First-principles data

N interfacial diffusion along the coincidence boundary between Ir(111) and 3C-SiC(111) terminated by Si (matched at 4:3 surface cells, rotated by 30°, SiC strained by 1.9% and 1.9%) was studied in DFT (r2SCAN) (remark: this method missed its lab check; an idealized interface), where its interstitial N migration energy along [1̄01] equals 1.91 eV and its interstitial N migration energy along [12̄1] equals 1.91 eV.